At the r²SCAN+rVV10 level, a silver dopant on an indium site (AgIn) in zinc-blende indium arsenide [F-43m] (remark: the spin is unsure) shows a number of unpaired electrons per defect of charge -1 of 1 and an Ag local moment for q = -1 (PAW sphere) of 0.09 μB. At the r2SCAN level, an yttrium dopant on a hafnium site (YHf) in monoclinic hafnium oxide shows a number of unpaired electrons per defect of charge +1 of 0.0, a number of unpaired electrons per defect of charge 0 of 1 and a number of unpaired electrons per defect of charge -1 of 0.0.